First-principles data

According to WC, trigonal InB3N3As [P3m1] has an electronic DOS in a window of about ±0.2 eV centered on the Fermi energy of 0.162 states/eV per atom.
According to r2SCAN meta-GGA, tetragonal Sr2SeTe [P4/mmm] has a theoretical band gap of 2.3 eV.
At the DFT-LDA level, trigonal Ti3RuAl2N2 [P3m1] shows an electronic DOS in a window of about ±0.2 eV centered on the Fermi energy of 0.671 states/eV per atom.
According to rSCAN, monoclinic Ba2GeTe4 [P21/m] has a theoretical Eg (direct) of 0.854 eV.
At the PET-OMAD-S (machine-learned potential) level, hexagonal La2LiZnSi2 [P-6m2] shows a volume per atom of 21 A^3/atom.
According to r2SCAN meta-GGA, hexagonal Zr3RhSi3Ge2 [P-62m] has a ρ_calc of 6.713 g/cm3, a mean nearest-neighbor separation of 2.606 Å, a lattice constant a of 6.717 Å, a unit-cell parameter c of 3.837 Å and a mean Si-site bond distance (CN = 12) of 2.861 Å.
At the HSE06 hybrid DFT level, Zr3Ru2NiGa3 [P-62m] shows a theoretical band gap of 0.0 eV.
According to r²SCAN+D3(BJ), triclinic AlSe2 [P-1] (remark: doubtful) has a b lattice parameter of 5.450 Å.